Simulation summary

Crystal, Space group, Case, Functional, tin Bader net charge at a total defect charge of +2 [e], tin Bader net charge at a total defect charge of +1 [e], tin Bader net charge at a total defect charge of 0 [e]
zinc-blende CdTe, F-43m, Sn on Cd's site, r2SCAN+rVV10, 0.86, 0.76, 0.70